We ran r2SCAN on Co2 Sn4 Y3 (C2/m) and found that its θ<sub>CW</sub> is -169 K. We ran HSE06 on Cl2 F8 Rb1 (C2/m) and found that its calculated energy gap is 0.69 eV. We ran r²SCAN + spin-orbit coupling on Cu2 Ni1 S3 (Imm2) and found that its magnetic anisotropy constant K is 0.14 MJ/m³ and its E<sub>MAE</sub> is 0.091 meV per magnetic atom. We ran r²SCAN + spin-orbit coupling on Bi4 Pb1 Te7 (P-3m1) (remark: The undoped crystal's own electrons and holes change the coefficient by 10 μV/K or more up to 10¹⁹ per cm³ at 300 K, up to 10²⁰ at 600 K and up to 10²⁰ at 900 K, and the second set's often at heavier doping and lower temperature too. Those values hang on the gap, and on giving electrons and holes the same relaxation time. r2SCAN usually makes a gap too narrow. HSE06 gives these bands a gap of 0.07 eV) and found that its Seebeck tensor component S<sub>aa</sub> at 300 K without doping is 3 μV K⁻¹, its Seebeck tensor component S<sub>aa</sub> at 600 K without doping is 1 μV K⁻¹, its Seebeck tensor component S<sub>aa</sub> at 900 K without doping is -15 μV K⁻¹ and its intrinsic Seebeck coefficient along the c axis at 300 K is 306 μV K⁻¹. When Zr<sub>Nd</sub> in Cu1 Nd1 S2 (P2<sub>1</sub>/c) is calculated with DD-RSH-CAM (remark: further charges may be stable; 4f levels left out), the (+/0) level relative to the valence band maximum is 1.78 eV, the (+/0) level's depth below the conduction band minimum is 0.55 eV, the (0/-) level relative to the valence band maximum is 2.25 eV and the (0/-) level's depth below the conduction band minimum is 0.08 eV. When Sr<sub>Bi</sub> in ferroelectric SrBi<sub>2</sub>Ta<sub>2</sub>O<sub>9</sub> (at the allowed chemical potentials that minimize its formation energy) is calculated with r²SCAN with HSE06 band edges, the formation energy at the VBM for charge state +3 is -1.86 eV. We ran r2SCAN on Au1 Cu2 Ga1 (I-4m2) and found that its principal EFG component V<sub>zz</sub> at the Au site is -1.09 ×10²¹ V/m², its (V<sub>xx</sub> − V<sub>yy</sub>)/V<sub>zz</sub> at the Au site is 0.00, its magnitude of e²qQ/h at the Au site is 14.4 MHz and its frequency of the uppermost Au NQR line is 7.19 MHz. When BaSm2CuO5 (Pnma) is calculated with r²SCAN0, the E<sub>f</sub> is -2.98 eV/atom. We ran r²SCAN with HSE06 band edges on Nb<sub>Hf</sub> in Hf2 N2 O1 (P1) (crystallographic site 1a located at 0.51, 0.0, 0.49) and found that its crossing-point barrier for nonradiative multiphonon hole capture by the center in charge state 0 is 1.77 eV. We ran DD-RSH-CAM on Te<sub>Sb</sub> in S3 Sb1 Y1 (P2<sub>1</sub>/m) (remark: further charges may be stable) and found that its (+/-) level relative to the valence band maximum is 0.78 eV and its (+/-) level's depth below the conduction band minimum is 0.68 eV. We ran r2SCAN on Cu1 Ge2 P3 (Imm2) and found that its Cu root mean square displacement (1D RMSD) at 0 K is 0.045 Å, its Ge root mean square displacement (1D RMSD) at 0 K is 0.040 Å and its P root mean square displacement (1D RMSD) at 0 K is 0.047 Å. We ran r2SCAN on the a-Al<sub>0.7</sub>Ga<sub>0.3</sub>O<sub>1.5</sub>/Ge interface (remark: a learned potential made the glass; this method failed its lab check) and found that its gate dielectric density is 3.604 g/cm³ and its optical permittivity of the dielectric is 2.867. When Mn<sub>Sn</sub> in ilmenite MgSnO<sub>3</sub> is calculated with r²SCAN with HSE06 band edges, the (2+/+) level relative to the valence band maximum is 0.40 eV. We ran r²SCAN+rVV10 on single-layer HfSe<sub>2</sub> contacted by Ag(100) and found that its change in vacuum level upon adsorption of the 2D material is 0.590 eV. When monoclinic Bi<sub>2</sub>O<sub>3</sub>(010) on top of hexagonal MoSe<sub>2</sub>(0001) is calculated with r²SCAN+rVV10 with HSE06 band edges (remark: this method missed its lab check), the conduction-band edge of the film above that of the substrate is 1.07 eV. We ran HSE06 on Co<sub>Sc</sub> in C3 Sc4 (I-43d) and found that its (0/-) level relative to the valence band maximum is 0.01 eV, its (0/-) level's depth below the conduction band minimum is 1.00 eV, its (-/2-) level relative to the valence band maximum is 0.54 eV and its (-/2-) level's depth below the conduction band minimum is 0.47 eV.